Computed values

The etch step (*Ge)2(*SiCl)SiCl + HCl(g) → (*Ge)2SiCl2 + *SiHCl (HCl breaking the Si-Si dimer bond; Ge in place of two of the site's Si neighbours) on Si(100)-(2×1):Cl with one Cl on each dimer atom (1.18 nm² surface cell) was studied in ωB97M-V//r2SCAN+rVV10 (remark: not checked against measurements), where its adsorption energy of the reactant in the initial state, negative when bound equals -0.15 eV and its energy of the product relative to the separated reactants equals -0.23 eV.
Within rev-vdW-DF2//r2SCAN+rVV10, the etch step (*O)2SiF2 + PF3(g) → (*O)SiF3 + *OPF2 (PF3 breaking the Si-O back bond; once the site has reacted with 1 HF) on hydroxylated α-cristobalite SiO₂(101) (4.9 OH/nm², single silanols) (1.63 nm² surface cell) (remark: not checked against measurements) is found to have an energy of adsorption before reaction (negative = favourable) of -0.24 eV, an energy change on forming the product from the separated reactants of 0.49 eV and a reaction energy at the most favourable site found (product relative to separated reactants) of 0.18 eV.